DFT results

compound & space group & theory & remark & result \\
\hline
Mg5Pt4Ga & P4/mmm & r2SCAN & elastically unstable & mass per unit volume 10.1 g/cm^3 \\
Mg$_8$Ag$_2$Al & Imm2 & r2SCAN & - & mass per unit volume 3.21 g/cm^3 \\
NiCu2Zn2 & Cmmm & r2SCAN & - & mass per unit volume 8.61 g/cm^3 \\
Ti$_3$MnRu$_2$ & P4/mmm & r2SCAN & - & mass per unit volume 7.70 g/cm^3 \\
Bi$_4$CrS$_7$ & C2/m & r2SCAN & - & mass per unit volume 6.27 g/cm^3 \\
Fe$_6$SiB$_2$ & Immm & r2SCAN & - & mass per unit volume 7.11 g/cm^3 \\
Mn$_3$Fe$_3$Ge$_2$ & P-6m2 & r2SCAN & - & mass per unit volume 7.62 g/cm^3 \\
SrZnSb2 & Pnma & r2SCAN+rVV10 & - & mass per unit volume 5.96 g/cm^3 \\
Mg$_4$ZnIn$_5$ & P4/mmm & r2SCAN & - & mass per unit volume 5.52 g/cm^3 \\
MgCoCm$_2$O$_6$ & P2$_1$/c & r2SCAN+U & - & mass per unit volume 9.97 g/cm^3; total moment μ$_{tot}$ 0.00 μB per formula unit; formation energy with SOC -2.731 eV atom⁻¹ \\
Fe$_2$MnAl & P4/mmm & r2SCAN & - & mass per unit volume 6.37 g/cm^3 \\
InSbS3 & C2/m & r2SCAN+rVV10 & - & mass per unit volume 4.53 g/cm^3 \\